{"formula": "wurtzite AlN co-doped with Mg on 2.08% of cation sites and O on 2.08% of anion sites", "case": "relaxed lattice parameters and positions (zero stress), one Al47MgN47O SQS, no configurational averaging", "xc": "r2SCAN+rVV10", "mean atomic charge of Al from Bader analysis [e]": 2.50, "mean atomic charge of Mg from Bader analysis [e]": 1.70, "mean atomic charge of N from Bader analysis [e]": -2.50, "mean atomic charge of O from Bader analysis [e]": -1.79}
{"formula": "P21/c monoclinic phase of Hf0.5Zr0.5O2 with Al dopants at 12.5% of cation sites and charge-neutralizing O vacancies at 3.12% of sites", "case": "on a (111) polar-phase template at -2% epitaxial strain, in its own energetically favored orientation, one Hf14Zr14Al4O62 quasirandom configuration", "xc": "r2SCAN+rVV10", "remark": "the monoclinic phase is strongly distorted", "mean atomic charge of Al from Bader analysis [e]": 2.59, "mean atomic charge of Hf from Bader analysis [e]": 2.72, "mean atomic charge of Zr from Bader analysis [e]": 2.68, "mean atomic charge of O from Bader analysis [e]": -1.39}
{"formula": "rock salt Al0.75Sc0.25N with Be on 6.25% of the cation sites and compensating vacancies on 2.08% of the N sites", "case": "stress-free, one quasi-random Al33Sc12Be3N47 cell", "xc": "r2SCAN+rVV10", "mean atomic charge of Al from Bader analysis [e]": 2.52, "mean atomic charge of Sc from Bader analysis [e]": 1.89, "mean atomic charge of Be from Bader analysis [e]": 1.73, "mean atomic charge of N from Bader analysis [e]": -2.37}
{"formula": "polar orthorhombic (Pca21) HfO2 with Al on 6.25% of the cation sites and compensating vacancies on 1.56% of the O sites", "case": "clamped to the polar phase's (001) plane at 0% biaxial strain, in its own lowest orientation, one quasi-random Hf30Al2O63 cell", "xc": "r2SCAN+rVV10", "mean atomic charge of Al from Bader analysis [e]": 2.59, "mean atomic charge of Hf from Bader analysis [e]": 2.73, "mean atomic charge of O from Bader analysis [e]": -1.38}
{"formula": "zinc blende Al0.83Sc0.17N with Y on 12.5% of the cation sites", "case": "stress-free, one quasi-random Al34Sc8Y6N48 cell", "xc": "r2SCAN+rVV10", "mean atomic charge of Al from Bader analysis [e]": 2.48, "mean atomic charge of Sc from Bader analysis [e]": 1.86, "mean atomic charge of Y from Bader analysis [e]": 1.94, "mean atomic charge of N from Bader analysis [e]": -2.31}
{"formula": "wurtzite AlN with Zn on 8.33% of the cation sites and Zr on 8.33% of the cation sites", "case": "(0001) film at -2% biaxial strain, one quasi-random Al40Zn4Zr4N48 cell", "xc": "r2SCAN+rVV10", "mean atomic charge of Al from Bader analysis [e]": 2.50, "mean atomic charge of Zn from Bader analysis [e]": 1.09, "mean atomic charge of Zr from Bader analysis [e]": 2.28, "mean atomic charge of N from Bader analysis [e]": -2.36}
{"formula": "zinc blende AlN with Ca on 25% of the cation sites and V on 12.5% of the cation sites", "case": "stress-free, one quasi-random Al30Ca12V6N48 cell", "xc": "r2SCAN+rVV10", "mean atomic charge of Al from Bader analysis [e]": 2.48, "mean atomic charge of V from Bader analysis [e]": 1.96, "mean atomic charge of Ca from Bader analysis [e]": 1.43, "mean atomic charge of N from Bader analysis [e]": -2.15}
{"formula": "magnesium- and silicon-codoped wurtzite Al0.67Sc0.33N, with 4.17% and 4.17% of cation sites occupied, respectively", "case": "relaxed lattice parameters and positions (zero stress), one Al28Sc16Si2Mg2N48 SQS, no configurational averaging", "xc": "r2SCAN+rVV10", "mean atomic charge of Al from Bader analysis [e]": 2.49, "mean atomic charge of Sc from Bader analysis [e]": 1.88, "mean atomic charge of Si from Bader analysis [e]": 3.12, "mean atomic charge of Mg from Bader analysis [e]": 1.69, "mean atomic charge of N from Bader analysis [e]": -2.28}
{"formula": "Al0.75Sc0.25N, layered hexagonal, buckling suppressed by constraint, La dopant on 16.7% of cation sites", "case": "ε_xx = ε_yy = -1% referred to the wurtzite phase's (0001) plane, one SQS realization, Al28Sc12La8N48", "xc": "r2SCAN+rVV10", "mean atomic charge of Al from Bader analysis [e]": 2.48, "mean atomic charge of La from Bader analysis [e]": 1.78, "mean atomic charge of Sc from Bader analysis [e]": 1.85, "mean atomic charge of N from Bader analysis [e]": -2.21}
{"formula": "layered hexagonal (held flat) Al0.67Sc0.33N with O on 12.5% of the anion sites and compensating vacancies on 4.17% of the cation sites", "case": "stress-free, one quasi-random Al30Sc16N42O6 cell", "xc": "r2SCAN+rVV10", "mean atomic charge of Al from Bader analysis [e]": 2.52, "mean atomic charge of Sc from Bader analysis [e]": 1.90, "mean atomic charge of N from Bader analysis [e]": -2.30, "mean atomic charge of O from Bader analysis [e]": -1.56}
{"formula": "rock-salt Al0.75Sc0.25N with 12.5% of the cations replaced by Ca and 4.17% of the N atoms removed for charge neutrality", "case": "relaxed lattice parameters and positions (zero stress), one Al30Sc12Ca6N46 SQS, no configurational averaging", "xc": "r2SCAN+rVV10", "mean atomic charge of Al from Bader analysis [e]": 2.51, "mean atomic charge of Sc from Bader analysis [e]": 1.88, "mean atomic charge of Ca from Bader analysis [e]": 1.37, "mean atomic charge of N from Bader analysis [e]": -2.30}
{"formula": "magnesium- and zirconium-codoped wurtzite AlN, with 16.7% and 16.7% of cation sites occupied, respectively", "case": "relaxed lattice parameters and positions (zero stress), one Al32Mg8Zr8N48 SQS, no configurational averaging", "xc": "r2SCAN+rVV10", "mean atomic charge of Al from Bader analysis [e]": 2.49, "mean atomic charge of Mg from Bader analysis [e]": 1.69, "mean atomic charge of Zr from Bader analysis [e]": 2.29, "mean atomic charge of N from Bader analysis [e]": -2.33}
{"formula": "zinc- and vanadium-codoped wurtzite AlN, with 4.17% and 2.08% of cation sites occupied, respectively", "case": "relaxed lattice parameters and positions (zero stress), one Al45Zn2VN48 SQS, no configurational averaging", "xc": "r2SCAN+rVV10", "mean atomic charge of Al from Bader analysis [e]": 2.50, "mean atomic charge of Zn from Bader analysis [e]": 1.09, "mean atomic charge of V from Bader analysis [e]": 2.02, "mean atomic charge of N from Bader analysis [e]": -2.43}
{"formula": "zinc blende AlN with Ca on 8.33% of the cation sites and Hf on 8.33% of the cation sites", "case": "stress-free, one quasi-random Al40Ca4Hf4N48 cell", "xc": "r2SCAN+rVV10", "mean atomic charge of Al from Bader analysis [e]": 2.48, "mean atomic charge of Hf from Bader analysis [e]": 2.29, "mean atomic charge of Ca from Bader analysis [e]": 1.43, "mean atomic charge of N from Bader analysis [e]": -2.38}
{"formula": "B3 (zinc blende) Al0.75Sc0.25N containing 18.8 at.% substitutional Be (cation-site basis) and 6.25% compensating V_N (N-site basis)", "case": "relaxed lattice parameters and positions (zero stress), one Al27Sc12Be9N45 SQS, no configurational averaging", "xc": "r2SCAN+rVV10", "mean atomic charge of Al from Bader analysis [e]": 2.48, "mean atomic charge of Sc from Bader analysis [e]": 1.84, "mean atomic charge of Be from Bader analysis [e]": 1.71, "mean atomic charge of N from Bader analysis [e]": -2.32}
{"formula": "zinc blende Al0.83Sc0.17N with Gd on 2.08% of the cation sites", "case": "stress-free, one quasi-random Al39Sc8GdN48 cell", "xc": "r2SCAN+rVV10", "mean atomic charge of Al from Bader analysis [e]": 2.49, "mean atomic charge of Sc from Bader analysis [e]": 1.86, "mean atomic charge of Gd from Bader analysis [e]": 1.82, "mean atomic charge of N from Bader analysis [e]": -2.37}